Compound	Theory	Remark	Dissociation energy at 0 K [eV]
gas-phase dissociation Al(NEtMe)2⁺ → Al(NEtMe) + NEtMe⁺ (rearranged)	ωB97M-V//ωB97X-D3(BJ)	not checked against measurements	1.49